We ran optB88-vdW//rev-vdW-DF2 on an adlayer of HCOO on Rh(100) (1.16 nm² cell) and found that its adlayer energy of formation normalized per adsorbate, 8.6 adsorbates per nm², reference gases H2O, CH4 and H2 is 1.38 eV and its adlayer energy of formation normalized per adsorbate, 10.3 adsorbates per nm², reference gases H2O, CH4 and H2 is 1.80 eV. We ran r2SCAN+rVV10//rev-vdW-DF2 on Ir(100) slab with a CH2CHCH2 adsorbate layer (surface cell area 1.19 nm²) (remark: at best metastable in rev-vdW-DF2; a forced packing, past saturation) and found that its integral formation energy per adsorbate at 5.9 nm⁻², CH4(g)/H2(g) references is 2.40 eV.